First-principles data

Mo6Mn6C (space group Fd-3m)
functional: r²SCAN
volume magnetization μ0M: 0.39 T
spin polarization at the Fermi level: -5 %

orthorhombic TlZnMoF₆ (space group Imma, orthorhombic)
functional: HSE06
size of the largest magnetic moment inside any molybdenum atomic sphere: 1.74 Bohr magnetons

cubic Ti₂VMo (space group Fm-3m, cubic)
functional: r²SCAN
volume magnetization μ0M: 0.61 T
spin polarization at the Fermi level: -16 %

rhombohedral AgNi₂AsO₆ (space group R3, rhombohedral)
functional: r²SCAN+U
energy separation to the next valence band of the same spin: 0.00 eV

monoclinic Pa₂O₃Br₄ (space group C2/m, monoclinic)
functional: r²SCAN+rVV10
splitting of the top two valence bands: 0.33 eV

monoclinic Sc₈MgC₅ (space group C2/m, monoclinic)
functional: r²SCAN
remark: metallic, and in good metals electrons carry most of the heat
B/G: 1.72
longitudinal wave velocity: 7.15 km/s
transverse acoustic velocity: 4.09 km/s
Debye-averaged speed of sound: 4.55 km/s
Debye characteristic temperature: 528 K
κL,min: 1.3 W/(m K)

Co3C (space group Pnma)
functional: r²SCAN
Co 3d PDOS at EF (states/eV/Co atom): 0.98
C 2p PDOS at EF (states/eV/C atom): 0.18

monoclinic Li₃Cr₂VO₆ (space group C2/m, monoclinic)
functional: r²SCAN+U
EFG Vzz (Cr): -0.80 ×10²¹ V/m²
Cr quadrupolar asymmetry parameter ηQ: 0.67
Cr quadrupolar coupling magnitude: 2.89 MHz
highest NQR transition frequency for Cr: 1.55 MHz
EFG Vzz (V): 6.84 ×10²¹ V/m²
V quadrupolar asymmetry parameter ηQ: 0.94